DFT results

LaAu3Ge (Cm) / r2SCAN meta-GGA / CIELAB lightness L* 81 / redness (a*) -1 / CIE 1976 b* coordinate 8 / CIELAB chroma C* 8
C13H17NO4 (P-1) / r2SCAN+rVV10 / principal component of the electric field gradient at the nitrogen site -9.81 ×10²¹ V/m² / N-site field-gradient asymmetry parameter 0.26 / N quadrupolar coupling magnitude 4.85 MHz / highest ν_NQR(N) 3.96 MHz
TiWN2 (P4/mmm) / r2SCAN meta-GGA / average Bader volume of Ti 7.8 Å³ / average Bader volume of W 11.2 Å³ / average Bader volume of N 10.1 Å³
MoFe3 (Fm-3m) / r2SCAN meta-GGA / real part of the relative permittivity at 633 nm 6.2 / imaginary permittivity ε″ at 633 nm 27
Mg3PtGa3 (C2/m) / r2SCAN meta-GGA / hyperbolic bandwidth 0.00 eV / mean imaginary part of the interband dielectric function from 800 to 2500 nm 47
La2HfSe5 (Pnma) / r2SCAN meta-GGA / energy separation between the two highest valence bands 0.21 eV
Zr3Cu4Zn4 (Immm) / r2SCAN meta-GGA / CIELAB lightness L* 81 / redness (a*) 2 / CIE 1976 b* coordinate 7 / CIELAB chroma C* 7
V6MnRu (Amm2) / r2SCAN meta-GGA / mean net atomic charge of V from Bader analysis 0.43 e / mean net atomic charge of Mn from Bader analysis -0.82 e / mean net atomic charge of Ru from Bader analysis -1.75 e
CdGaBO4 (I-4) / r2SCAN shifted to the HSE06 gap / refractive index perpendicular to the c axis at 589 nm 1.80 / c-axis refractive index at 589 nm 1.78
Rb2TiF5 (Immm) / r2SCAN+U shifted to the HSE06 gap / direct absorption onset at α = 1 μm⁻¹ 5.35 eV / calculated energy difference ΔE (absorption onset minus band gap) 2.03 eV / direct absorption onset at α = 10 μm⁻¹ 5.39 eV / direct optical absorption coefficient α at λ = 589 nm 0.00 per μm / ideal solar cell efficiency for a 0.5 μm thick absorber with direct absorption only 0.0 %
Y6GeS5 (C2/m) / r2SCAN meta-GGA / real part of the relative permittivity at 633 nm 0.12 / imaginary permittivity ε″ at 633 nm 1.8
KBaTaO4 (I4mm) / r2SCAN shifted to the HSE06 gap / refractive index in the long-wavelength limit 1.96 / clamped-ion dielectric permittivity ε(∞) 3.85 / n(589 nm) 2.01 / Δn(λ → ∞) 0.061 / birefringence (λ = 589 nm) 0.064 / Abbe's number 31